Computed values

We ran r²SCAN+U on iron titanium ruthenium oxide (FeTiRuO$_6$) in P2$_1$, No. 4 and found that its mass density is 5.25 g/cm3 and its energy above the convex hull of competing phases is 19 meV per atom.
We ran r2SCAN meta-GGA on ZrCuSiAs-type LaZnAsO in P4/nmm, No. 129 and found that its mass density is 6.43 g/cm3, its energy above the convex hull of competing phases is -132 meV per atom and its cohesive energy (E$_{coh}$) is 4.86 eV atom⁻¹.